{"compound": "Cr₂MgO₄", "space_group": "Fd-3m", "method": "r²SCAN+U+rVV10", "shear modulus [GPa]": 75, "Young's modulus [GPa]": 200}
{"compound": "Y2Mn2O7", "space_group": "Fd-3m", "method": "r²SCAN+U+rVV10", "bulk modulus [GPa]": 210}
{"compound": "As₈Ga₃₁Sb₂₄Ti", "space_group": "P1", "method": "r²SCAN+rVV10", "remark": "the magnetic order is undecided", "net moment [μB per atom]": 0.02}
{"compound": "CoO₃₂Zr₁₅", "space_group": "P1", "method": "PBE0", "remark": "the magnetic order is undecided", "largest atomic moment [μB]": 3.09, "magnetisation [T]": 0.11}